Within r2SCAN meta-GGA, Mn<sub>4</sub>P<sub>6</sub>N<sub>12</sub>S in I-43m, No. 217 is found to have a Pugh ratio (K/G) of 2.19, a longitudinal sound velocity v<sub>L</sub> of 8.39 km s⁻¹, a shear-wave speed c<sub>s</sub> of 4.47 km s⁻¹, a mean acoustic wave velocity of 4.99 km s⁻¹, a Θ<sub>D</sub> of 641 K and a κ<sub>min</sub> of 1.8 W m-1 K-1. Within r2SCAN meta-GGA, La<sub>2</sub>Cu<sub>2</sub>Ge in C2/m, No. 12 (remark: metallic, and in good metals electrons carry most of the heat) is found to have a Pugh ratio (K/G) of 2.38, a longitudinal sound velocity v<sub>L</sub> of 3.66 km s⁻¹, a shear-wave speed c<sub>s</sub> of 1.90 km s⁻¹, a mean acoustic wave velocity of 2.12 km s⁻¹, a Θ<sub>D</sub> of 220 K and a κ<sub>min</sub> of 0.50 W m-1 K-1. Within r2SCAN meta-GGA, ZrRhSn in P-62m, No. 189 (remark: metallic, and in good metals electrons carry most of the heat) is found to have a Pugh ratio (K/G) of 2.56, a longitudinal sound velocity v<sub>L</sub> of 5.11 km s⁻¹, a shear-wave speed c<sub>s</sub> of 2.59 km s⁻¹, a mean acoustic wave velocity of 2.90 km s⁻¹, a Θ<sub>D</sub> of 324 K and a κ<sub>min</sub> of 0.80 W m-1 K-1. Within r2SCAN meta-GGA, ScAuZnAl in F-43m (remark: metallic, and in good metals electrons carry most of the heat) is found to have a Pugh ratio (K/G) of 3.04, a longitudinal sound velocity v<sub>L</sub> of 4.45 km s⁻¹, a shear-wave speed c<sub>s</sub> of 2.13 km s⁻¹, a mean acoustic wave velocity of 2.39 km s⁻¹, a Θ<sub>D</sub> of 278 K and a κ<sub>min</sub> of 0.74 W m-1 K-1. RbCu<sub>2</sub>TaTe<sub>4</sub> in Ama2, No. 40 was studied in r²SCAN+rVV10, where its Pugh ratio (K/G) equals 2.55, its longitudinal sound velocity v<sub>L</sub> equals 2.43 km s⁻¹, its shear-wave speed c<sub>s</sub> equals 1.23 km s⁻¹, its mean acoustic wave velocity equals 1.38 km s⁻¹, its Θ<sub>D</sub> equals 131 K and its κ<sub>min</sub> equals 0.28 W m-1 K-1. Sr3Sn2S7 in Pbam was studied in r2SCAN meta-GGA, where its Pugh ratio (K/G) equals 1.70, its longitudinal sound velocity v<sub>L</sub> equals 4.50 km s⁻¹, its shear-wave speed c<sub>s</sub> equals 2.58 km s⁻¹, its mean acoustic wave velocity equals 2.87 km s⁻¹, its Θ<sub>D</sub> equals 293 K and its κ<sub>min</sub> equals 0.63 W m-1 K-1. Ba<sub>2</sub>ZrSe<sub>2</sub>S<sub>2</sub> in I4/mmm, No. 139 was studied in r²SCAN+rVV10, where its Pugh ratio (K/G) equals 1.92, its longitudinal sound velocity v<sub>L</sub> equals 4.53 km s⁻¹, its shear-wave speed c<sub>s</sub> equals 2.51 km s⁻¹, its mean acoustic wave velocity equals 2.80 km s⁻¹, its Θ<sub>D</sub> equals 271 K and its κ<sub>min</sub> equals 0.56 W m-1 K-1. Sr<sub>2</sub>P<sub>4</sub>O<sub>12</sub>·6H<sub>2</sub>O in P-1, No. 2 was studied in r2SCAN meta-GGA, where its Pugh ratio (K/G) equals 1.96, its longitudinal sound velocity v<sub>L</sub> equals 5.25 km s⁻¹, its shear-wave speed c<sub>s</sub> equals 2.89 km s⁻¹, its mean acoustic wave velocity equals 3.22 km s⁻¹, its Θ<sub>D</sub> equals 439 K and its κ<sub>min</sub> equals 1.3 W m-1 K-1. Within r2SCAN meta-GGA, DyPdGa<sub>2</sub> in Cmcm, No. 63 (remark: metallic, and in good metals electrons carry most of the heat) is found to have a Pugh ratio (K/G) of 1.97, a longitudinal sound velocity v<sub>L</sub> of 4.43 km s⁻¹, a shear-wave speed c<sub>s</sub> of 2.43 km s⁻¹, a mean acoustic wave velocity of 2.71 km s⁻¹, a Θ<sub>D</sub> of 307 K and a κ<sub>min</sub> of 0.75 W m-1 K-1. Within r²SCAN+rVV10, Y6IrI10 in P-1 is found to have a Pugh ratio (K/G) of 1.51, a longitudinal sound velocity v<sub>L</sub> of 2.77 km s⁻¹, a shear-wave speed c<sub>s</sub> of 1.64 km s⁻¹, a mean acoustic wave velocity of 1.82 km s⁻¹, a Θ<sub>D</sub> of 163 K and a κ<sub>min</sub> of 0.30 W m-1 K-1. HfVRh<sub>6</sub> in P4/mmm, No. 123 was studied in r2SCAN meta-GGA (remark: metallic, and in good metals electrons carry most of the heat), where its Pugh ratio (K/G) equals 1.80, its longitudinal sound velocity v<sub>L</sub> equals 6.03 km s⁻¹, its shear-wave speed c<sub>s</sub> equals 3.41 km s⁻¹, its mean acoustic wave velocity equals 3.79 km s⁻¹, its Θ<sub>D</sub> equals 466 K and its κ<sub>min</sub> equals 1.2 W m-1 K-1. Within r2SCAN meta-GGA, LaMgMnSi<sub>2</sub> in I-4m2, No. 119 (remark: metallic, and in good metals electrons carry most of the heat) is found to have a Pugh ratio (K/G) of 1.25, a longitudinal sound velocity v<sub>L</sub> of 5.96 km s⁻¹, a shear-wave speed c<sub>s</sub> of 3.71 km s⁻¹, a mean acoustic wave velocity of 4.09 km s⁻¹, a Θ<sub>D</sub> of 449 K and a κ<sub>min</sub> of 1.0 W m-1 K-1. CaAg<sub>4</sub>Al<sub>6</sub> in P-6m2, No. 187 was studied in r2SCAN meta-GGA (remark: metallic, and in good metals electrons carry most of the heat), where its Pugh ratio (K/G) equals 4.47, its longitudinal sound velocity v<sub>L</sub> equals 4.60 km s⁻¹, its shear-wave speed c<sub>s</sub> equals 1.91 km s⁻¹, its mean acoustic wave velocity equals 2.16 km s⁻¹, its Θ<sub>D</sub> equals 244 K and its κ<sub>min</sub> equals 0.67 W m-1 K-1. La2MnPd4As3 in P-4m2 was studied in r2SCAN meta-GGA (remark: metallic, and in good metals electrons carry most of the heat), where its Pugh ratio (K/G) equals 3.38, its longitudinal sound velocity v<sub>L</sub> equals 4.27 km s⁻¹, its shear-wave speed c<sub>s</sub> equals 1.97 km s⁻¹, its mean acoustic wave velocity equals 2.22 km s⁻¹, its Θ<sub>D</sub> equals 245 K and its κ<sub>min</sub> equals 0.63 W m-1 K-1. Ti<sub>3</sub>TaRu<sub>4</sub> in I4/mmm, No. 139 was studied in r2SCAN meta-GGA (remark: metallic, and in good metals electrons carry most of the heat), where its Pugh ratio (K/G) equals 2.03, its longitudinal sound velocity v<sub>L</sub> equals 6.25 km s⁻¹, its shear-wave speed c<sub>s</sub> equals 3.41 km s⁻¹, its mean acoustic wave velocity equals 3.80 km s⁻¹, its Θ<sub>D</sub> equals 462 K and its κ<sub>min</sub> equals 1.2 W m-1 K-1. SrTa<sub>2</sub>O<sub>6</sub> (strontium metatantalate) in P-31m, No. 162 was studied in r2SCAN meta-GGA, where its Pugh ratio (K/G) equals 2.23, its longitudinal sound velocity v<sub>L</sub> equals 4.90 km s⁻¹, its shear-wave speed c<sub>s</sub> equals 2.59 km s⁻¹, its mean acoustic wave velocity equals 2.90 km s⁻¹, its Θ<sub>D</sub> equals 355 K and its κ<sub>min</sub> equals 0.95 W m-1 K-1. Within r2SCAN meta-GGA, Tm5Si2Sb2 in Cmce (remark: metallic, and in good metals electrons carry most of the heat) is found to have a Pugh ratio (K/G) of 1.59, a longitudinal sound velocity v<sub>L</sub> of 3.85 km s⁻¹, a shear-wave speed c<sub>s</sub> of 2.25 km s⁻¹, a mean acoustic wave velocity of 2.49 km s⁻¹, a Θ<sub>D</sub> of 255 K and a κ<sub>min</sub> of 0.55 W m-1 K-1. V4GaC2Sb in P-6m2 was studied in r2SCAN meta-GGA (remark: metallic, and in good metals electrons carry most of the heat), where its Pugh ratio (K/G) equals 2.16, its longitudinal sound velocity v<sub>L</sub> equals 6.18 km s⁻¹, its shear-wave speed c<sub>s</sub> equals 3.31 km s⁻¹, its mean acoustic wave velocity equals 3.70 km s⁻¹, its Θ<sub>D</sub> equals 471 K and its κ<sub>min</sub> equals 1.3 W m-1 K-1. Within r2SCAN meta-GGA, Sc<sub>6</sub>MnGa<sub>2</sub> in P-62m, No. 189 (remark: metallic, and in good metals electrons carry most of the heat) is found to have a Pugh ratio (K/G) of 1.59, a longitudinal sound velocity v<sub>L</sub> of 5.63 km s⁻¹, a shear-wave speed c<sub>s</sub> of 3.29 km s⁻¹, a mean acoustic wave velocity of 3.65 km s⁻¹, a Θ<sub>D</sub> of 393 K and a κ<sub>min</sub> of 0.89 W m-1 K-1. CuNb<sub>2</sub>Se<sub>4</sub> in P3m1, No. 156 was studied in r²SCAN+rVV10 (remark: metallic, and in good metals electrons carry most of the heat), where its Pugh ratio (K/G) equals 2.00, its longitudinal sound velocity v<sub>L</sub> equals 3.92 km s⁻¹, its shear-wave speed c<sub>s</sub> equals 2.15 km s⁻¹, its mean acoustic wave velocity equals 2.39 km s⁻¹, its Θ<sub>D</sub> equals 261 K and its κ<sub>min</sub> equals 0.61 W m-1 K-1. YAuPb in F-43m, No. 216 was studied in r2SCAN meta-GGA (remark: metallic, and in good metals electrons carry most of the heat), where its Pugh ratio (K/G) equals 2.05, its longitudinal sound velocity v<sub>L</sub> equals 3.56 km s⁻¹, its shear-wave speed c<sub>s</sub> equals 1.93 km s⁻¹, its mean acoustic wave velocity equals 2.16 km s⁻¹, its Θ<sub>D</sub> equals 216 K and its κ<sub>min</sub> equals 0.47 W m-1 K-1. Within r²SCAN+rVV10, ordered Hg<sub>0.5</sub>Cd<sub>0.5</sub>Te in I-42d, No. 122 is found to have a Pugh ratio (K/G) of 3.19, a longitudinal sound velocity v<sub>L</sub> of 2.99 km s⁻¹, a shear-wave speed c<sub>s</sub> of 1.41 km s⁻¹, a mean acoustic wave velocity of 1.58 km s⁻¹, a Θ<sub>D</sub> of 144 K and a κ<sub>min</sub> of 0.30 W m-1 K-1. Within r2SCAN meta-GGA, MgNb<sub>2</sub>Pd<sub>9</sub> in P4/mmm, No. 123 (remark: metallic, and in good metals electrons carry most of the heat) is found to have a Pugh ratio (K/G) of 2.17, a longitudinal sound velocity v<sub>L</sub> of 5.29 km s⁻¹, a shear-wave speed c<sub>s</sub> of 2.83 km s⁻¹, a mean acoustic wave velocity of 3.16 km s⁻¹, a Θ<sub>D</sub> of 379 K and a κ<sub>min</sub> of 0.99 W m-1 K-1. Within r²SCAN+rVV10, In<sub>2</sub>TaNb<sub>2</sub>S<sub>6</sub> in R32, No. 155 (remark: metallic, and in good metals electrons carry most of the heat) is found to have a Pugh ratio (K/G) of 1.26, a longitudinal sound velocity v<sub>L</sub> of 3.76 km s⁻¹, a shear-wave speed c<sub>s</sub> of 2.33 km s⁻¹, a mean acoustic wave velocity of 2.57 km s⁻¹, a Θ<sub>D</sub> of 275 K and a κ<sub>min</sub> of 0.60 W m-1 K-1.